When Cs3SrCr2Cl9 (space group C2) is calculated with r2SCAN+U+rVV10 shifted to the HSE06 gap, the n∞ is 1.76, the ε_inf is 3.11, the n(589 nm) is 1.85, the optical birefringence (λ → ∞) is 0.031, the birefringence Δn at 589 nm is 0.080 and the direct optical absorption onset E_onset at 1 μm⁻¹ is 2.49 eV. When NaTlPtO4 (space group Imma, #74) is calculated with r2SCAN, the convex hull distance ΔE_hull is 49 meV atom⁻¹, the E_coh per atom is 3.90 eV per atom, the ρ_calc is 8.15 g/cm3 and the formation energy with SOC is -1.012 eV per atom.